Simulation summary

1. In<sub>3</sub>AuCo (P3m1, #156), 9 GPa: PBEsol+DMFT calculated band gap E<sub>g</sub> 0.0 eV
2. B<sub>5</sub>N<sub>2</sub>P<sub>2</sub>As (I-4m2, #119): MACE-MPA-0 (machine-learned potential) elastic tensor component C<sub>44</sub> 143.8 GPa, Poisson's ratio (Voigt–Reuss–Hill average) 0.266, H<sub>V</sub> (empirical estimate) 15.96 GPa, isotropic aggregate V<sub>P</sub> 9.419 km s⁻¹, transverse elastic wave velocity in the polycrystal 5.322 km s⁻¹, Debye temperature derived from elastic moduli 825.1 K